Calculations on C substituting for Se (site 1 of 2) in Pd3CuSe6 (R3) (1 in 24) with HSE03 yield a density of states within about 0.4 eV of the Fermi level of 0.374 states/eV per atom.

With r²SCAN+rVV10, we obtain for a vanadium dopant on a Hf site in Ba2YHfO6 (Fm-3m) (1 out of 4) a density of states within about 0.4 eV of the Fermi level of 0.581 states/eV per atom, a spin polarisation near the Fermi level of -40.84 %, a net spin moment of the cell of 2.982 μB and a largest spin moment on one atom of 0.174 μB.

Calculations on Sc3ZrSb2 (P-4m2) with DFT (LDA) yield a density of states within about 0.4 eV of the Fermi level of 0.899 states/eV per atom.

With hybrid DFT (HSE06), we obtain for a neutral Rh antisite on the In site (Rh_In) in RhPd2In4 (I4/mmm) (simulation box of 28 atoms) a density of states within about 0.4 eV of the Fermi level of 0.348 states/eV per atom.

With hybrid DFT (HSE06), we obtain for a neutral Te vacancy (V_Te) (site 5 of 5) in La4BiTe7 (P-4m2) (simulation box of 24 atoms) a density of states within about 0.4 eV of the Fermi level of 0.253 states/eV per atom.

With MS-B86bl, we obtain for a Cd dopant on a Ga site (Cd_Ga) in rock-salt GaTe (Fm-3m) (1 out of 16) a density of states within about 0.4 eV of the Fermi level of 0.371 states/eV per atom.

Calculations on Sc6Bi3TeS2 (C2/m) with r²SCAN+SOC yield a density of states within about 0.4 eV of the Fermi level of 0.531 states/eV per atom.

Calculations on a neutral Mn-on-V antisite in Ti3VMn4 (P4/mmm) (32-atom cell) with TM (remark: doubtful: the average over energy may be far from the value at the Fermi level itself, and can even change the other way) yield a density of states within about 0.4 eV of the Fermi level of 0.977 states/eV per atom.